First-principles data

amorphous In-Ga-Zn oxide (In:Ga:Zn = 1:3:2), H atom (neighbours Ga at 1.71 Å (which has 4 O), In at 2.00 Å (4 O); nearest O at 2.52 and 2.66 Å) at an O vacancy holding one H (charge +1; as H on metal; the missing O was bonded to 1 In and 2 Ga; nearest metals Ga at 1.8 Å, In at 2.1 Å, Ga at 2.8 Å, Ga at 3.2 Å and Ga at 3.2 Å); LAK on r2SCAN geometries (remark: such values missed their lab check, which had only other elements; a learned potential made the glass); NQCC C_Q for ²H: 0.044 MHz; asymmetry η_Q of the quadrupole coupling tensor: 0.62
prereaction complex for MoO2Br2(g) + Si(NH2)(OSiH3)3(g) → MoO2(NH2)Br(g) + SiBr(OSiH3)3(g), singlet; second reactant: a molecular model of an amino group on oxide; surface modeled: silicon oxynitride; ωB97X-D3(BJ); separation of the silicon and bromine atoms between which the reaction forms a bond: 3.49 Å; MBO of the Si–Br bond that forms in the reaction: 0.02
Au3Cd5 in #140, structure optimized with r2SCAN; r2SCAN + Boltzmann transport with a constant relaxation time (remark: this method missed its lab check on Hall coefficients for a constant mean free path); initial slope dρ_H/dB of the ordinary Hall resistivity for B ∥ a at 295 K (negative if electron-like): -4.30 ×10⁻¹⁰ m³/C; low-field ordinary Hall coefficient R_H at 295 K for B ∥ c: -7.79 ×10⁻¹⁰ m³/C; low-field ordinary Hall constant at 295 K, averaged over field directions (positive if hole-like): -5.46 ×10⁻¹⁰ m³/C
clean W(110), reaction [C8H20NSi]* + HfCp(NMe2)3 → NMe2* + [C8H20NSi]Hf(C5H5)(NMe2)2* (HfCp(NMe2)3 = (cyclopentadienyl)tris(dimethylamido)hafnium) at a full inhibitor layer of butyl(dimethylamino)dimethylsilane (bound by SiMe2(nBu)(NMe2) → SiC8H20N* + ½ H2; 2.0 per nm²), 1.48 nm² periodic slab, gas held at 10 Pa; transition-state theory on r2SCAN+rVV10 (remark: not checked against measurements; a structure isn't fully relaxed; from a constrained structure, not a true saddle; with estimated vibrations); log10 of the first-order pre-exponential factor for reaction of the adsorbed species in s⁻¹ at 250 °C: 8.2; decadic logarithm of the rate coefficient in s⁻¹ for reaction out of the adsorbed state at 250 °C: -33.9
electron-induced heterolysis SiH(OH)3 → SiH(OH)2⁺ + OH⁻ in the gas phase; r2SCAN-D4//ωB97X-D3(BJ) (remark: not checked against measurements); thermochemical reaction threshold ΔE(0 K): 10.91 eV
EtSH adsorbed on hydroxylated monoclinic HfO2(-111), with 2.3 terminal OH, 2.3 bridging OH and 2.3 H2O per nm², coverage 0.76 per nm², intact; r2SCAN+rVV10 (remark: not checked against measurements); adsorption energy E_ads (negative = exothermic): -0.97 eV
the gas-phase dissociative ionization e⁻ + WF → W⁺ + F + 2 e⁻; B2GP-PLYP-D3(BJ)//ωB97X-D3(BJ) (remark: not checked against measurements; includes a large, rough spin-orbit shift); thermochemical reaction threshold ΔE(0 K): 13.00 eV
the gas-phase dissociative ionization e⁻ + IrMeF3 → IrMeF2 + F⁺ + 2 e⁻; PBE0-D3(BJ)//ωB97X-D3(BJ) (remark: not checked against measurements; a ground state's spin is unsure); thermochemical reaction threshold ΔE(0 K): 20.20 eV
the gas-phase dissociation GeMe3(OPh)⁻ → GeMe2(OPh) + CH3⁻; ωB97M-V//ωB97X-D3(BJ) (remark: not checked against measurements; the ion is at best metastable); ΔE_diss(0 K): 2.74 eV
isolated Y atom on defective free-standing ML 1T-SnS2 (one V_S, upper S sublayer); HSE06+rVV10 on r2SCAN+rVV10 geometries (remark: the same calculation in r2SCAN+rVV10 missed its lab check); binding energy at the most stable site, relative to the free atom (positive = bound): 8.09 eV; penetration transition-state energy vs. free atom: -5.34 eV; energy of the most strongly bound site measured from the adatom state on the pristine sheet: -2.24 eV; E_TS for penetration vs. adatom on the pristine sheet: 0.50 eV
isolated system of one neutral iron atom and one neutral osmium atom, lowest state found, impact parameter b = 0, vs. E_cm; scalar-relativistic ωB97M-V (remark: not checked against measurements; lacks spin-orbit coupling, which matters here); minimum interatomic separation R_min in a collision at 1 eV: 1.812 Å; minimum interatomic separation R_min in a collision at 3 eV: 1.675 Å; minimum interatomic separation R_min in a collision at 10 eV: 1.465 Å; minimum interatomic separation R_min in a collision at 30 eV: 1.274 Å; minimum interatomic separation R_min in a collision at 100 eV: 1.054 Å
interstitial O in a stack of amorphous HfO2 between Pt(111) electrodes, 9.3 Å from the electrode's outer plane at interface 2, in the amorphous HfO2, 9.9×10¹³ per cm²; r2SCAN (remark: one site in one model; the defect moves or rebonds away from this site; includes another atom's leaving its site; the charge is unsure); q at E_F of the electrode: -2 e
cubic strontium titanium oxide in #221, B_Sr defect, using elemental reference phases for the atomic chemical potentials; r2SCAN with HSE06 band edges (remark: not checked against measurements); midgap formation energy: 2.55 eV; equilibrium charge state for a mid-gap Fermi level: 1 e
reaction Si(OH)3-OSiH3 + HO2⁻ (aq, Si-O cleavage, anion O-O bond kept, SiO2 cluster model), with 3 extra explicit water molecules and 1 M etchant, via an associative route; B3LYP-D4/C-PCM (remark: this method missed its lab check); free energy rise between the two structures that determine the ωB97M-V barrier (25 °C): 79.3 kJ mol⁻¹
surface step Ru(PF3)2(ads) → Ru(PF3)(ads) + PF3(ads) on CsCl-structured RuSi(110) with mixed Ru/Si termination; optB88-vdW//rev-vdW-DF2 (remark: the same calculation in rev-vdW-DF2 missed its lab check; an earlier saddle may be higher); reaction barrier measured from the adsorbed reactant: 1.25 eV
Si-centred dangling bond with O₂Si back-bonds near the interface of SiO2 grown on Si(110), 1.4 Å into the amorphous SiO2 from interface 1, total charge -1, reaction: Si-H + H in a bond of the channel → bare Si + H2; HSE06 (remark: one path at one site in one model; the bonds that change differ from those named; the products have a lower arrangement; this method missed its lab check); energy of the final state relative to the neutral dangling bond alone, H2 in the gas and an electron at the conduction edge of Si: 0.93 eV
Cl-covered GaAs(110) at a coverage of 11.8 Cl atoms/nm², starting from the clean surface, cell area 1.35 nm²; r2SCAN+rVV10 (remark: a rebuilt layer, which a real surface needn't reach); broken backbonds per supercell: 17
(Zn, Ta) co-doped layered hexagonal AlN with 16.7% Zn and 8.33% Ta on the cation sites, layers held flat, zero stress, one Al36Zn8Ta4N48 special quasirandom structure (SQS); r2SCAN+rVV10; average Bader charge of Al: 2.52 e; average Bader charge of Zn: 1.16 e; average Bader charge of Ta: 2.57 e; average Bader charge of N: -2.30 e
zinc telluride in #216, 60° perfect dislocation, Burgers vector 1/2⟨110⟩, line along ⟨110⟩, glide plane (111), core structure: glide set, with a 5/7 ring and a single period, dipole array with cores 21 Å apart; r2SCAN (remark: not checked against measurements; the cell has little or no gap, so it may not be converged); average dislocation energy per unit length for the tellurium and zinc cores, core and elastic terms included: 0.770 eV/Å
AlH(CH3) adsorbed on Al-terminated θ-CuAl2(001) precovered with 2.2 hfac per nm², 1.83 nm² cell, hfac: hexafluoroacetylacetonate; RPBE//rev-vdW-DF2 (remark: the same calculation in rev-vdW-DF2 missed its lab check on clean surfaces; the layer rearranges into a lower form than its reference; the search may have missed a lower arrangement of the layer; the clean surface's cell may differ in width); change in adsorption energy relative to the clean surface (positive = weaker binding): 0.10 eV
Ti-doped InGaZnO4 (R3m, 25% of Zn sites substituted, 3.1×10²¹ cm⁻³), gallium and zinc occupying different crystal layers, neutral dopant superlattice, r2SCAN cell parameters of the undoped host, SOC excluded; HSE06 on r2SCAN geometries (remark: not checked against measurements; dopant states pin the Fermi level, so the carrier count is an estimate; the valence band edge is ill-defined); mean energy of the lowest majority-spin Ti d level in the conduction band (above the valence band edge): 3.82 eV; bottom of the lowest majority-spin Ti d level in the conduction band (above the valence band edge): 3.79 eV; top of the lowest majority-spin Ti d level in the conduction band (above the valence band edge): 3.89 eV; electron filling of the lowest-lying majority-spin titanium d level within the conduction band: 100 %; share on Ti of the lowest majority-spin Ti d level in the conduction band: 85 %
pseudomorphic Cu/fcc-Co(110); RPBE (remark: the same calculation in r2SCAN+rVV10 missed its lab check on wetting); formation energy per atom of monolayer 1 relative to the unstrained bulk metal (negative = wetting): -0.17 eV; per-atom energy of added monolayer 2 with the unstrained bulk metal as zero: -0.03 eV; per-atom energy of added monolayer 3 with the unstrained bulk metal as zero: -0.02 eV; γ(1 ML/substrate) − γ(bare substrate), with μ_metal = E_bulk: -0.31 J/m2; monolayer binding energy per adatom, relative to atoms in vacuum, for the first ML (> 0 if bound): 3.21 eV; energy per atom for the first ML to go subsurface, under the outermost substrate layer: 0.62 eV
the Σ99 (557)[1-10] symmetric tilt grain boundary in rock-salt MgO; PBEsol (remark: not checked against measurements); separation work: 2.97 J/m2
amorphous indium gallium zinc oxide with an atomic ratio of In:Ga:Zn = 5:1:6, O atom (bonded to 3 In and 1 Zn; 3.36 Å from the defect) at interstitial H (charge -1; as a hydroxyl; nearest metals In at 2.2 Å, Zn at 2.4 Å, Zn at 2.5 Å, In at 2.5 Å and In at 2.9 Å); HSE06 on r2SCAN geometries (remark: such values missed their lab check; a learned potential made the glass; metals trap two of the electrons, and in HSE06 such forms are almost never as stable as charge +1; includes a lasting rearrangement of the glass); ¹⁷O quadrupole coupling constant (C_Q): -1.68 MHz